DFT results

tetragonal Fe₄Ag₅ (No. 139)
functional: PBEsol+DMFT
max. long-lived d moment (PM state): 2.478 Bohr magnetons
largest instantaneous d-shell magnetic moment: 2.714 Bohr magnetons

NiSnSb (R-3m)
functional: PBEsol+DMFT
max. long-lived d moment (PM state): 0.056 Bohr magnetons
largest instantaneous d-shell magnetic moment: 0.959 Bohr magnetons
ratio of the quasiparticle effective mass to the band mass: 1.141

trigonal ZrNbAlC (No. 164)
functional: PBEsol+DMFT
max. long-lived d moment (PM state): 0.077 Bohr magnetons
largest instantaneous d-shell magnetic moment: 1.700 Bohr magnetons
ratio of the quasiparticle effective mass to the band mass: 1.052

LiSrCuF6 (P312), +2.25% uniaxial strain along [1-100]
functional: PBEsol+DMFT
max. long-lived d moment (PM state): 1.791 Bohr magnetons
largest instantaneous d-shell magnetic moment: 1.839 Bohr magnetons